Calculated properties

[DFT (PBEsol)] (111)-oriented VW surface in Pm-3m, no. 221: surface energy per unit area = 3.62 J m⁻²
[HSE06 hybrid DFT] VAsO4 in Cmcm, no. 63: volume = 11.6 A^3/atom